DFT results

Compound & Space group & System & Functional & Remark & Result \\
\hline
Co₄Ga₃Ge & R3 & Sb_Ge, site fraction 1/4 & r2SCAN & - & lattice constant a 6.577 Å; lattice parameter c 7.961 Å; doped-site bond distance d_avg, averaged over the 13 nearest neighbours 2.721 Å; volumetric strain based on volume per atom 2.052 % \\
BaAuGe & - & film with its surfaces parallel to the (112̄0) planes, thickness t ≈ 9 Å (ordered-cell indices) & PBEsol & - & lattice constant a 4.829 Å; b-axis length 7.661 Å; average nearest-neighbor distance ⟨dNN⟩ 2.791 Å; geometric thickness (center to center of the outermost atoms) 6.917 Å \\
Ge₄C & P1̄ & In_Ge (site 4 of 4), site fraction 1/24 & r2SCAN & - & lattice constant a 3.640 Å; b-axis length 5.365 Å; lattice parameter c 9.859 Å; doped-site bond distance d_avg, averaged over the 4 nearest neighbours 2.528 Å; volumetric strain based on volume per atom 1.286 % \\
La₈Sn₅P & I4̄ & Sb_Sn (site 1 of 2), site fraction 1/10 & r2SCAN & - & lattice constant a 9.681 Å; lattice parameter c 9.755 Å; doped-site bond distance d_avg, averaged over the 8 nearest neighbours 3.400 Å; volumetric strain based on volume per atom -0.302 % \\
Ba₄NiSbO₈ & Cmmm & - & r2SCAN & - & lattice constant a 5.767 Å; b-axis length 13.10 Å; lattice parameter c 5.755 Å \\
Sn₄Ge₂STe₅ & P3m1 & Cl_Te (site 5 of 5), site fraction 1/20 & r2SCAN & - & lattice constant a 4.303 Å; lattice parameter c 22.47 Å; doped-site bond distance d_avg, averaged over the 6 nearest neighbours 3.255 Å; volumetric strain based on volume per atom -0.430 % \\
lithium hexafluoroplumbate & R3 & Mg_Li (site 1 of 2), site fraction 1/8 & r2SCAN & - & lattice constant a 5.314 Å; lattice parameter c 13.86 Å; doped-site bond distance d_avg, averaged over the 6 nearest neighbours 1.991 Å; volumetric strain based on volume per atom 1.727 % \\
Ba₂PbF₆ & Immm & - & HSE06 & - & lattice constant a 4.337 Å; b-axis length 6.121 Å; lattice parameter c 12.96 Å; D_calc 5.752 g cm⁻³; average nearest-neighbor distance ⟨dNN⟩ 2.613 Å; minimum interatomic distance 2.588 Å \\
AgGaGeSe₄ & I4̄ & Ni_Ga, site fraction 1/5 & HSE06 & - & lattice constant a 5.849 Å; lattice parameter c 10.49 Å; doped-site bond distance d_avg, averaged over the 4 nearest neighbours 2.354 Å; volumetric strain based on volume per atom -0.556 % \\
ordered InSbSe₁.₅Te₁.₅ & P1 & - & r2SCAN+D3(BJ) & - & lattice constant a 4.097 Å; b-axis length 7.144 Å; lattice parameter c 10.22 Å \\
chalcopyrite zinc silicon phosphide & I4̄2d & Sn_Si, site fraction 1/8 & r2SCAN & - & lattice constant a 5.413 Å; lattice parameter c 10.57 Å; doped-site bond distance d_avg, averaged over the 4 nearest neighbours 2.473 Å; volumetric strain based on volume per atom 2.296 % \\
Hf4AuSiC2 & Amm2 & - & r2SCAN & - & lattice constant a 13.66 Å; b-axis length 3.283 Å; lattice parameter c 5.682 Å; D_calc 12.55 g cm⁻³; average nearest-neighbor distance ⟨dNN⟩ 2.425 Å; average nearest-neighbor distance around Si (CN = 6) 2.799 Å \\
AgCu₅Zn₄ & P4/mmm & Li_Ag, site fraction 1/4 & r2SCAN & doubtful: the k-mesh, or the interpolation on it, may be too coarse & lattice constant a 2.733 Å; lattice parameter c 17.08 Å; doped-site bond distance d_avg, averaged over the 14 nearest neighbours 2.830 Å \\
MgIrAgIn & F-43m & Cu substituting for Ag, 1 in 8 & r2SCAN & - & lattice constant a 6.465 Å; doped-site bond distance d_avg, averaged over the 8 nearest neighbours 2.742 Å; volumetric strain based on volume per atom -0.904 % \\
PuPt₅ & Cm & Fe_Pt (site 3 of 3), site fraction 1/30 & PBEsol & - & lattice constant a 9.023 Å; b-axis length 5.251 Å; lattice parameter c 5.229 Å; doped-site bond distance d_avg, averaged over the 6 nearest neighbours 2.542 Å; volumetric strain based on volume per atom -0.450 % \\
V6WMo & Amm2 & - & r2SCAN & - & lattice constant a 4.321 Å; b-axis length 6.061 Å; lattice parameter c 8.456 Å \\